We ran r2SCAN+rVV10 on Cs2Si2Se5 (space group C2/c) and found that its minimum silicon–selenium bond distance d_min is 2.18 Å and its minimum cesium–selenium bond distance d_min is 3.51 Å.

When sodium dimolybdate (space group Cmce) is calculated with r²SCAN, the ratio of bulk to shear moduli (K/G) is 1.90, the compressional wave velocity is 4.82 km s⁻¹, the transverse sound velocity is 2.68 km s⁻¹, the mean sound velocity vm is 2.99 km s⁻¹, the Debye temperature is 367 K and the κL,min is 0.96 W/m-K.

We ran r2SCAN+rVV10 shifted to the HSE06 gap on PdBrF (space group R-3m) and found that its theoretical offset of the absorption onset above the band gap is 0.41 eV, its photon energy hν at the 10 per micron onset of direct absorption is 3.01 eV, its α_direct at λ = 589 nm is 0.00 per μm and its photovoltaic efficiency limit of a 0.5 μm film from direct optical transitions is 10.2 %.

We ran r²SCAN on TiNbMn2 (space group P4/mmm) and found that its plasma frequency is 5.57 eV, its root-mean-square Fermi velocity is 5.79 ×10⁵ m/s, its resistivity–mean free path product (ρλ) is 9.74 ×10⁻¹⁶ Ω m², its ωp,min is 5.52 eV, its largest principal plasma frequency is 5.66 eV and its resistivity × MFP along the best axis is 9.56 ×10⁻¹⁶ Ω m².

We ran r²SCAN on Pd21Ge8 (space group I41/a) and found that its DOS(EF) is 0.28 per eV per atom.

We ran HSE06 on Cs3Ca2PuCl9 (space group P-3m1) and found that its theoretical lowest direct bandgap is 1.70 eV.

When Sr3Ag4Sn4 (space group Immm) is calculated with r²SCAN, the spectral extent of optical hyperbolicity is 0.00 eV and the average interband ε₂ between 800 and 2500 nm is 22.

When Ti3WC4 (space group I4/mmm) is calculated with r²SCAN, the ΔEf is -0.79 eV/atom.

When NpFe4P12 (space group Im-3) is calculated with r²SCAN, the valence band edge splitting ΔEv between spin channels is 0.07 eV and the conduction band edge splitting ΔEc between spin channels is 0.65 eV.

We ran r²SCAN on LaCu2Al (space group R-3m) and found that its Al 3p orbital occupancy per atom is 2.7 and its occupied Al 3p band centre relative to EF is -2.52 eV.

We ran r²SCAN on Ta5Ga (space group Cmmm) and found that its color coordinate L* is 80, its a* is 0.00, its b* coordinate in CIELAB colour space is 5 and its colour coordinate C* (CIELAB) is 5.

We ran r²SCAN on Ti3NiRhIrGa3 (space group P-6) and found that its interband contribution to ε2 at 0.5 eV is 13, its interband contribution to ε2 at 0.75 eV is 28, its interband contribution to ε2 at 1 eV is 35, its interband contribution to ε2 at 1.25 eV is 40, its interband contribution to ε2 at 1.5 eV is 35 and its interband contribution to ε2 at 2 eV is 28.